First-principles data

At the r2SCAN level, triclinic Co2 Hf1 Sc2 Zr2 (space group P1, No. 1) (ε_[100] = -2%, uniaxial) shows an average volume per atom of 19.3 Å3/atom. When unstrained Pt1 S1 (P42/mmc) is measured, the optical gap is 0.8 eV (298 K). According to CAM-B3LYP, tetragonal Pt1 S1 (space group P4$_{2}$/m, No. 84) (biaxially strained by +2% in the (100) plane, cell otherwise fixed) has a computed minimum direct band gap of 4.095 eV. According to LDA, orthorhombic Pd2 Ru3 Ta3 (space group Pmmm, No. 47) ((100) biaxial strain, ε = -2.25%) has a computed E$_{g}$ of 0.00 eV. Experimentally, YPd3 (Pm-3m) has a Debye temperature of 312 K (polycrystal, calorimetric, low-temperature specific heat). At the r2SCAN level, AuCu3-type YPd$_{3}$ shows an elastic stiffness constant C$_{44}$ of 72.61 GPa, an isotropic Poisson ratio (VRH) of 0.314, a v$_{L}$ (polycrystal) of 4.692 km/s, a S-wave velocity of the polycrystalline material of 2.446 km/s and a θ$_{D}$ from the mean sound velocity of 315.4 K. At the rVV10 level, rhombohedral Br2 Ge1 La2 (space group R$\bar{3}$m, No. 166) (remark: doubtful) shows a hole eff. mass (directional harmonic avg.) of 0.790 mₑ. According to PBEsol, monoclinic Cu7 Ti3 (space group C2/m, No. 12) has an average volume per atom of 12.9 Å3/atom. According to HISS, Zr6Ge2N (space group P-31m) (+2% biaxial strain in the (11-20) plane, other dimensions held) has a computed E$_{g}$ of 0.00 eV. According to PBEsol, rhombohedral Ni5 Pt3 (space group R$\bar{3}$m, No. 166) (at p = 2.5 GPa) has a net magnetization of 0.53 μB per atom. According to PET-OMat-S (machine-learned potential), SnNiIn2 (space group P3m1) has an elastic stiffness constant C$_{44}$ of 6.51 GPa and an isotropic Poisson ratio (VRH) of 0.465. At the HSE06 level, CsRbWO4 (space group I-4) shows an average volume per atom of 31.4 Å3/atom. According to rVV10, C4H12F4O2Se2Sn2 (space group P-1) has a lowest Γ-point phonon frequency excluding acoustic modes (imaginary reported as negative) of 51.51 cm^-1. According to PBEsol, HfZr7C4P (space group R3m) has a lowest Γ-point phonon frequency excluding acoustic modes (imaginary reported as negative) of 131.2 cm^-1. According to PBEsol, tetragonal Be1 Mg1 P4 Pb2 (space group I$\bar{4}$, No. 82) has a lowest Γ-point phonon frequency excluding acoustic modes (imaginary reported as negative) of 59.18 cm^-1. At the PBEsol level, orthorhombic Co1 Ru2 Ta1 (space group Pmm2, No. 25) shows a lowest Γ-point phonon frequency excluding acoustic modes (imaginary reported as negative) of 108.2 cm^-1. According to rev-vdW-DF2, cubic Ca1 Ge1 Na1 Tl1 (space group F$\bar{4}$3m, No. 216) has an E$_{form}$ of -0.31 eV atom⁻¹. At the PBEsol level, orthorhombic As1 Cd2 Cs1 Rb1 Sb1 (space group Imm2, No. 44) shows a DOS within ~0.4 eV of E$_{F}$ of 0.095 states/eV per atom. According to PET-OMat-S (machine-learned potential), CuAg3Al3 (space group R3m) has an E$_{form}$ of -0.04 eV atom⁻¹. According to PBEsol+DMFT, cubic B1 Co3 Sn1 (space group Pm$\bar{3}$m, No. 221) has a largest screened d-shell local moment in the paramagnetic phase of 0.225 μ_B, a largest instantaneous d-shell magnetic moment of 1.400 μ_B and a quasi-particle mass in units of the bare band mass of 1.586. According to PBEsol, Y4SnPTe2 (space group Imma) (C2/m order with 62% unlike pairs) has a v$_{L}$ (polycrystal) of 4.588 km/s, a S-wave velocity of the polycrystalline material of 2.639 km/s and a θ$_{D}$ from the mean sound velocity of 291.1 K. According to mBJ, rhombohedral Mo1 O8 Pb1 Tl2 W1 (space group R3m, No. 160) has a computed minimum direct band gap of 4.101 eV. At the EAM (force field) level, Fe3Pd4 (space group R3) shows a Hill shear modulus of 50.83 GPa, an E$_{VRH}$ of 139.7 GPa, an elastic stiffness constant C$_{11}$ of 276.3 GPa, an elastic stiffness constant C$_{12}$ of 148.7 GPa, an elastic stiffness constant C$_{13}$ of 128.4 GPa and an elastic stiffness constant C$_{33}$ of 294.2 GPa. At the r2SCAN level, trigonal Hg1 S1 Se1 Zn1 (space group P3m1, No. 156) ((10$\bar{1}$0) biaxial strain, ε = -3%) shows a lowest Γ-point phonon frequency excluding acoustic modes (imaginary reported as negative) of 29.29 cm^-1. At the PBEsol level, orthorhombic Fe5 Ni1 Pt4 (space group Pmmm, No. 47) (biaxially strained by +3.6% in the (001) plane, cell otherwise fixed) shows an avg. NN distance r$_{NN}$ of 2.601 angstrom, a minimum distance from Ni to its nearest neighbors of 2.542 angstrom and a maximum distance from Ni to its first-shell neighbors of 2.759 angstrom. At the PET-OMAD-S (machine-learned potential) level, AgHg2AlSe2S2 (space group P1) shows a lowest Γ-point phonon frequency excluding acoustic modes (imaginary reported as negative) of 19.81 cm^-1. At the r2SCAN level, rhombohedral Hg1 Mg1 Mn2 Te4 (space group R3m, No. 160) (remark: not the ground state) shows a compression modulus of 40 GPa. At the r2SCAN+SOC level, hexagonal I3 Np1 (space group P6$_{3}$/m, No. 176) (remark: not the ground state) shows a net magnetization of 0.97 μB per atom. According to r2SCAN, tetragonal Bi4 La5 Sb1 (space group I4/m, No. 87) (ε_[001] = -2%, uniaxial) has an average volume per atom of 36.1 Å3/atom. According to GFN1-xTB (tight binding), GeSi5 (space group P-3m1) (-2% uniaxial strain along [0001]) has an average volume per atom of 22.0 Å3/atom. At the HSE06 level, triclinic Cu2 Hg1 S2 Se1 Si1 Te1 (space group P1, No. 1) ((001) biaxial strain, ε = -3%) shows a conduction-band effective mass of 0.16 mₑ. At the PBEsol level, monoclinic Nb1 Pt1 Se1 Sn2 Te7 (space group Pm, No. 6) (ε_[001] = -1.5%, uniaxial) shows a DOS within ~0.4 eV of E$_{F}$ of 0.555 states/eV per atom, an elastic strain energy of 1.245 meV/atom and a uniaxial stress (tension positive) of -0.900 GPa. According to HSE06, tetragonal Al5 Co4 W1 (space group P4/mmm, No. 123) (remark: doubtful: the cells may be in different spin or electronic states, so their differences needn't come from the stated change) has a DOS within ~0.2 eV of E$_{F}$ of 0.169 states/eV per atom. At the MACE-MPA-0 (machine-learned potential) level, monoclinic O10 P2 Sr2 U1 (space group C2/m, No. 12) shows a lowest Γ-point phonon frequency excluding acoustic modes (imaginary reported as negative) of -52.72 cm^-1.